Task: estimate the DFT-r2SCAN result for trigonal NaTl3W2O8 (space group P-3m1, #164).
Answer: avg. Bader charge (Na) 0.90 e, avg. Bader charge (Tl) 0.81 e, avg. Bader charge (W) 2.88 e and avg. Bader charge (O) -1.14 e

Task: estimate the DFT-r2SCAN result for tetragonal Co8Pd (space group I4/mmm, #139).
Answer: ωp 6.70 eV, rms electron group velocity at EF 5.40 ×10⁵ m/s, interconnect figure of merit ρλ 7.72 ×10⁻¹⁶ Ω m², minimum plasma energy ħω_p 6.66 eV, largest intraband plasma frequency 6.72 eV and product of resistivity and electron mean free path along the most favourable axis 6.77 ×10⁻¹⁶ Ω m²

Q: What does DFT-r2SCAN give for monoclinic BaMoTeO5F2 (space group P21/c, #14)?
A: The energy separation between the two highest valence bands is 0.16 eV.

Q: What does DFT-r2SCAN give for hexagonal Pd6GaSb2 (space group P-62m, #189)?
A: The DOS at the Fermi level (SOC included) is 0.17 per eV per atom.

Q: What does DFT-r2SCAN give for tetragonal RbAuO (space group I4/mmm, #139)?
A: The avg. Bader charge (Rb) is 0.83 e, the avg. Bader charge (Au) is 0.22 e and the avg. Bader charge (O) is -1.05 e.

Q: What does r2SCAN+U give for monoclinic K8Co3O8 (space group C2/m, #12)?
A: The magnetization is 0.33 T.

Q: What does DFT-r2SCAN give for monoclinic Ag2Au4Zn5 (space group P2/m, #10)?
A: The maximum ρλ over the transport axes is 19.2 ×10⁻¹⁶ Ω m².

Q: What does DFT-r2SCAN give for monoclinic Sc4FePd (space group C2/c, #15)?
A: The average QTAIM atomic volume of Sc is 14.5 Å³, the average QTAIM atomic volume of Fe is 27.1 Å³ and the average QTAIM atomic volume of Pd is 37.0 Å³.

Task: estimate the DFT-r2SCAN result for La2Ni4InSi3 (space group P-4m2).
Answer: magnitude of CQ(In) 176 MHz and highest nuclear quadrupole resonance frequency of indium 29.3 MHz

Q: What does r2SCAN+rVV10 give for monoclinic Nd2(XeF2)5(AsF6)6 (space group C2/m, #12)?
A: The avg. Bader charge (Nd) is 2.50 e, the avg. Bader charge (As) is 3.27 e, the avg. Bader charge (Xe) is 1.32 e and the avg. Bader charge (F) is -0.68 e.

Task: estimate the r2SCAN+U result for K2RhNp3O12 (space group P1).
Answer: enthalpy of formation -2.43 eV atom⁻¹

Q: What does DFT-r2SCAN give for tetragonal Nb2FeNiSn2 (space group I-42d, #122)?
A: The B0 is 164 GPa.

Task: estimate the DFT-HSE06 result for AcMgOsO6 (space group P312).
Answer: calculated lowest direct bandgap 1.31 eV

Task: estimate the DFT-r2SCAN result for CoIr5 (space group P-62m).
Answer: maximum ρλ over the transport axes 13.5 ×10⁻¹⁶ Ω m²

Task: estimate the DFT-r2SCAN result for trigonal Sc3Pt2Zn (space group P-3m1, #164).
Answer: elastic constant C11 197 GPa, elastic constant C12 95.7 GPa, elastic constant C13 84.4 GPa, elastic constant C33 199 GPa, elastic constant C44 37.0 GPa and elastic constant C14 -11.5 GPa

Task: estimate the DFT-r2SCAN result for orthorhombic Ta6W5Ge (space group Immm, #71).
Answer: average QTAIM atomic volume of Ta 14.8 Å³, average QTAIM atomic volume of W 19.0 Å³ and average QTAIM atomic volume of Ge 17.8 Å³